First-principles data

[PET-OMat-S (machine-learned potential)] ordered In0.25Al0.5Ga0.25As0.5Sb0.5 in P1: E_f = -0.24 eV/atom